{"compound": "amorphous InGaZnO4 generated with a cooling rate of 270 K/ps", "system": "O atom (bonded to 2 In and 1 Ga at 1.82 to 2.21 Å), quenched sample no. 7, free of defects", "method": "r²SCAN with semicore states", "remark": "such values missed their lab check; a learned potential made the glass", "quadrupole coupling C_Q of ¹⁷O [MHz]": 3.86}